Simulation summary

With HSE06 hybrid DFT, we obtain for interstitial H in monoclinic HfO2 in P21/c (charge 0, spin 1/2, about C1 symmetry, nucleus: Hf with 7 O at 2.04 to 2.25 Å, 4.29 Å from the atom with the most spin) (remark: this charge is never the stable one; the isotropic part lacks core polarization) a principal ¹⁷⁷Hf hyperfine value (smallest in size) of 14.2 MHz, a principal ¹⁷⁷Hf hyperfine value (middle in size) of 14.3 MHz and a principal ¹⁷⁷Hf hyperfine value (largest in size) of 17.6 MHz.